DFT results

[PET-OMat-S (machine-learned potential)] Ca4SnP [P4/mmm]: formation energy per atom = -0.74 eV/atom
[DFT-PBEsol] intermetallic RhPdZnGa [F-43m]: formation energy per atom = -0.61 eV/atom
[hybrid DFT (HSE06)] Ni4In6BiSb (nickel indium bismuth antimonide) [Amm2]: density of states N(E) averaged over approximately EF ± 0.4 eV = 0.362 states/eV per atom
[PBEsol+SOC] Ni2MnGa [I4/mmm], (100) surface, 3.7 Å film: density of states N(E) averaged over approximately EF ± 0.2 eV = 0.600 states/eV per atom, maximum local spin moment = 3.849 Bohr magnetons, largest absolute orbital contribution to an atom's magnetic moment = 0.017 Bohr magnetons
[r²SCAN+SOC] intermetallic MgV2Ir3 [P4/mmm] (remark: doubtful: it includes the strain energy of another functional's geometry): formation energy per atom = -0.52 eV/atom
[DFT (r2SCAN)] Ni2AgAl3 [P4/mmm], (110) surface, 10.2 Å film: mean NN distance = 2.487 angstrom, extent of the slab's atomic coordinates along the surface normal = 8.297 angstrom, shortest interatomic distance d_min = 2.359 angstrom
[DFT-PBEsol] Sc3Se (scandium selenide) [P1], neutral vacant scandium site (14-fold site), supercell of 32 atoms, under scandium-rich conditions (remark: doubtful: it relaxed to a cell whose proportions differ from the given one's by over 8%): E_form = 2.01 eV
[hybrid DFT (HSE06)] Fe8Al2Si (iron aluminum silicide) [C2/m], (100) surface, t_film = 15.0 Å: magnetic moment = 1.92 μB/atom
[PET-OMat-S (machine-learned potential)] ordered In0.5Al0.5P0.5Sb0.5 [P3m1]: formation energy per atom = -0.15 eV/atom
[DFT (LDA)] TlCuBiCl6 (thallium copper bismuth chloride) [C2], (100) surface, t_film = 13.8 Å: maximum local spin moment = 0.456 Bohr magnetons
[HISS] intermetallic Ca2MgPt2, thin film exposing the (100) face, ~9 Å thick: computed VBM–CBM gap = 0.00 eV
[PET-OMAD-S (machine-learned potential)] ordered BaMgAl0.25Ga0.75 [I4mm]: isotropic shear modulus μ (Hill approximation) = 12.14 GPa, modulus of elasticity (Hill average) = 31.14 GPa, maximum zone-centre vibrational frequency of the computational cell = 234.6 1/cm, mixing enthalpy with respect to P4/nmm BaMgGa and P4/nmm BaMgAl = 1.516 meV/atom, polycrystalline Poisson's ratio ν (Hill average) = 0.282, isotropic aggregate VP = 3.132 km s⁻¹
[DFT-PBEsol] Ca3AuAl3Ge2 (calcium gold aluminum germanide) [P31m], neutral vacant aluminum site, supercell size: 27 atoms: density of states N(E) averaged over approximately EF ± 0.4 eV = 0.278 states/eV per atom
[DFT (r2SCAN)] intermetallic TaWMo(100) surface [I4mm], t_film = 12.7 Å: work function = 4.20 eV
[hybrid DFT (HSE06)] intermetallic HfCoAl5 [P4/mmm], neutral vacant cobalt site, 28-atom simulation cell, with respect to the elemental phases (remark: doubtful: it includes the strain energy of another functional's geometry): E_form = 1.90 eV
[r²SCAN+rVV10] CrN2 (chromium dinitride) [P-6m2], (11-20) surface, t_film = 8.0 Å (remark: doubtful): work function = 3.42 eV
[DFT-PBEsol] HfNbTi2O8 (hafnium niobium titanium oxide) [Pmm2], neutral vacant oxygen site (site 5 of 8), 24-atom simulation cell, with respect to the elemental phases: E_form = 5.59 eV
[r²SCAN+D3(BJ)] Pt5PdTe12 (platinum palladium telluride) [C2/m], selenium replacing tellurium (site 1 of 4), 1 in every 24 substituted: lattice parameter a = 6.896 angstrom, unit-cell edge length b = 11.95 angstrom, c-axis length = 11.47 angstrom, average nearest-neighbor distance at the 3-coordinate dopant site = 2.578 angstrom, change in average atomic volume = -0.845 %
[DFT (r2SCAN)] ordered Ba0.5Ca1.5Ge(110) surface [Pmc21], t_film = 8.6 Å: ionization energy = 2.41 eV
[DFT-PBEsol] KAlTi2O6 (potassium aluminum titanium oxide) [C2/c], (110) surface, t_film = 13.5 Å: ionization energy = 6.09 eV
[hybrid DFT (HSE06)] Pd5Au2Te (palladium gold telluride) [I4/mmm], (100) surface, t_film = 10.2 Å: work function = 4.89 eV
[DFT (r2SCAN)] intermetallic Sc2MoMn(110) surface [P4mm], t_film = 4.3 Å: work function = 3.72 eV
[N12] intermetallic SrMgZn(101) surface [P4/nmm], t_film = 7.9 Å: work function = 3.09 eV
[DD-r²SCANH] ordered In0.125Ga0.75Al0.125N [F-43m], neutral aluminum on the gallium site, supercell size: 32 atoms: computed largest energy gap near the Fermi level = 3.053 eV, computed ε(lowest unoccupied) − ε(highest occupied) = 3.053 eV
[DFT-PBEsol] Nb2Si (niobium silicide) [I4/mcm], (101) surface, t_film = 5.9 Å: γ_surf = 2.63 J/m^2
[hybrid DFT (HSE06)] ordered Cd0.25Hg0.75Se0.5Te0.5 [R3m], neutral vacant cadmium site, supercell size: 32 atoms: computed largest energy gap near the Fermi level = 0.272 eV, computed ε(lowest unoccupied) − ε(highest occupied) = 0.000 eV
[mBEEF] Ta3NbMoS10 (tantalum niobium molybdenum sulfide) [R3m], neutral vacant sulfur site (site 6 of 10), supercell size: 45 atoms: density of states N(E) averaged over approximately EF ± 0.4 eV = 0.481 states/eV per atom
[hybrid DFT (HSE06)] NiF3 (nickel trifluoride) [R-3], (11-20) surface, t_film = 4.8 Å: maximum local spin moment = 0.944 Bohr magnetons
[SevenNet-0 (machine-learned potential)] MnFe4Co [P3m1]: atomic volume = 11.3 Å³/atom
[DFT-PBEsol] ordered Sc0.5Ga0.25Al0.25N [I-4], neutral native nitrogen interstitial, 32-atom simulation cell, with respect to the elemental phases: E_form = 2.40 eV
[RS-DDH+SOC] wurtz-stannite Cu2HgSiS4, carbon replacing sulfur (site 3 of 3), with 12.5% carbon: computed largest energy gap near the Fermi level = 0.926 eV, computed ε(lowest unoccupied) − ε(highest occupied) = 0.926 eV
[DFT (r2SCAN)] K2CeAg2S4 (potassium cerium silver sulfide) [C2/m]: atomic volume = 24.5 Å³/atom